Computed values

KI3 (space group C2/m, monoclinic) by rev-vdW-DF2 → net magnetization 0.00 μ_B/atom
NaBrCl4 (space group P4/mbm, tetragonal) by r2SCAN meta-GGA → net magnetization 0.00 μ_B/atom
B1 TlCl by optB86b-vdW → net magnetization 0.00 μ_B/atom
CrCoPt2 (space group P4/mmm) by DFT (PBE) → net magnetization 0.29 μ_B/atom
GaPSeS3 (space group P21/c) by r2SCAN+rVV10 → net magnetization 0.00 μ_B/atom
BaIn2Sb2 (space group R3m, rhombohedral) by r2SCAN+rVV10 → net magnetization 0.00 μ_B/atom
K3Sn2GeSb3 (space group P3m1) by r2SCAN+rVV10 → net magnetization 0.00 μ_B/atom
LiYSeCl2 (space group Cmcm, orthorhombic) by r2SCAN meta-GGA → net magnetization 0.00 μ_B/atom
Sr3Au4 (space group R-3) by DFT (PBEsol) → net magnetization 0.00 μ_B/atom
CaZnSn (space group P63mc, hexagonal) by r2SCAN+rVV10 → net magnetization 0.00 μ_B/atom
monoclinic BaBiO3 (space group C2/m, monoclinic) by HSE06 hybrid DFT → net magnetization 0.00 μ_B/atom
Ba2AsBr (space group R-3m, rhombohedral) by r2SCAN+rVV10 → net magnetization 0.00 μ_B/atom
Sr2In (space group I4/mmm, tetragonal) by r2SCAN meta-GGA → net magnetization 0.00 μ_B/atom
CuInHfS3 (space group Cmcm, orthorhombic) by DFT (PBE) → net magnetization 0.00 μ_B/atom
Ti3O (space group P-31m, trigonal) by r2SCAN meta-GGA → net magnetization 0.00 μ_B/atom
PbAs2Te4 (space group R-3m, rhombohedral) by r2SCAN+rVV10 → net magnetization 0.00 μ_B/atom